SevenNet-0 (machine-learned potential) run on Fe5CoPtMn intermetallic (P4/mmm) finished: lowest optical phonon at the zone centre (negative if imaginary) = 55.58 cm⁻¹
DFT (LDA) run on ordered MoS0.25Se1.75 (P3m1), ε_biax = +1% in the (0001) plane, all other strains zero finished: mean electron effective mass = 0.69 electron masses